Calculations on orthorhombic BaBiO$_3$ in Imma with r2SCAN meta-GGA yield a resistivity × MFP, worst axis of 32.4 ×10⁻¹⁶ Ω m².